First-principles data

| formula | space group | functional | DOS within ~0.2 eV of E_F [states/eV per atom] | average band velocity magnitude at E_F [10⁵ m/s] |
|---|---|---|---|---|
| HfRh₂Al | Fm3̄m | PBEsol | 0.765 | 3.473 |